Simulation summary

| crystal | space group | system | theory | result |
|---|---|---|---|---|
| HfZrLi2 | P4mm | - | r2SCAN+SOC | density of states within about 0.2 eV of the Fermi level 0.519 states/eV per atom; mean Fermi velocity 3.127 10⁵ m/s |
| In5P2AsN2 | R3m, #160 | - | BLYP | density of states within about 0.2 eV of the Fermi level 0.082 states/eV per atom |
| Y4ScAl5 | P4/mmm, #123 | - | LDA | density of states within about 0.2 eV of the Fermi level 0.413 states/eV per atom |
| TaV2MoS6 | R3 | at 5 GPa | TASK | density of states within about 0.2 eV of the Fermi level 0.692 states/eV per atom |